DFT results

| crystal | symmetry | case | functional | a [angstrom] | lattice parameter b [angstrom] | c-axis lattice parameter [angstrom] | average bond length at the dopant site (4 nearest neighbors) [angstrom] | volume change per atom [%] |
|---|---|---|---|---|---|---|---|---|
| In₂GaP₃ | P2₁ | point defect Cd_In (site 2 of 2), 1 in 8 | DFT-r2SCAN | 3.999 | 6.686 | 10.84 | 2.537 | -0.328 |